DFT results

crystal; system; method; remark; 0 K dissociation energy [eV]
loss of CO from gas-phase SiH2(CO)⁺ to form SiH2⁺; -; ωB97M-V//ωB97X-D3(BJ); not checked against measurements; 1.52
the gas-phase dissociation CoCl2(PH3)⁺ → CoCl2 + PH3⁺; -; ωB97M-V//ωB97X-D3(BJ); "not checked against measurements; a ground state's spin is unsure"; 1.12
the gas-phase dissociation Ni(CO)⁻ → Ni⁻ + CO; -; ωB97M-V//ωB97X-D3(BJ); "not checked against measurements; unsure, as CCSD(T) disagrees; the double hybrid and the other functionals disagree; may be wrong, to judge by measurements"; 0.60
gas-phase dissociation V(NEtMe)2⁻ → V(NEtMe)⁻ + NEtMe; -; ωB97M-V//ωB97X-D3(BJ); not checked against measurements; 2.85
S⁺ loss from the rearranged gas-phase MoSF4⁺ ion to give MoF4; -; ωB97M-V//ωB97X-D3(BJ); "not checked against measurements; unsure, as CCSD(T) disagrees"; 2.99
gas-phase dissociation PCl2(SMe)⁻ → PCl2 + SMe⁻; -; ωB97M-V//ωB97X-D3(BJ); not checked against measurements; 1.99
gas-phase dissociation MgEt(NH2)⁻ → Mg(NH2)⁻ + C2H5; -; ωB97M-V//ωB97X-D3(BJ); not checked against measurements; 1.47
gas-phase dissociation AsHEt⁺ → AsH + C2H5⁺; -; ωB97M-V//ωB97X-D3(BJ); not checked against measurements; 2.52
gas-phase dissociation Ti(NMe2)(OH)2⁺ → Ti(OH)2 + NMe2⁺; -; ωB97M-V//ωB97X-D3(BJ); "not checked against measurements; unsure, as CCSD(T) disagrees; a ground state's spin is unsure; the ion is taken intact, though it has a lower isomer"; 5.64
gas-phase dissociation TiF4(PH3)⁺ (in loosely held pieces) → TiF4 + PH3⁺; -; ωB97M-V//ωB97X-D3(BJ); not checked against measurements; 0.36
anion fragmentation (Pt(OH)2⁻ → Pt(OH) + OH⁻, gas phase); -; ωB97M-V//ωB97X-D3(BJ); not checked against measurements; 4.23
F⁺ formation from BrF⁺ by Br loss in the gas phase; -; ωB97M-V//ωB97X-D3(BJ); not checked against measurements; 8.33
gas-phase dissociation CuCl(CNMe)⁺ → CuCl⁺ + CNMe; CNMe: methyl isocyanide; ωB97M-V//ωB97X-D3(BJ); "not checked against measurements; unsure, as CCSD(T) disagrees; the double hybrid and the other functionals disagree"; 3.19
AlCl2(SH)⁻(g) → AlCl(SH)(g) + Cl⁻(g); -; ωB97M-V//ωB97X-D3(BJ); not checked against measurements; 2.48
WO2H⁻(g) → W(O)H(g) + O⁻(g); -; ωB97M-V//ωB97X-D3(BJ); "not checked against measurements; a ground state's spin is unsure; spin-contaminated"; 7.95
HfH3⁻ formation by gas-phase elimination of atomic H from HfH4⁻; -; ωB97M-V//ωB97X-D3(BJ); "not checked against measurements; a ground state's spin is unsure"; 3.45